DFT results

Crystal; Symmetry; Case; Method; Mössbauer quadrupole splitting of gold [mm/s]; EFG tensor eigenvalue Vzz for Au [×10²¹ V/m²]; Asymmetry parameter η of the Au EFG tensor
AuTaS2 (gold tantalum sulfide); #187; 197Au nuclear gamma resonance (NGR) spectrum; DFT (r2SCAN); -4.17; -39.3; 0.00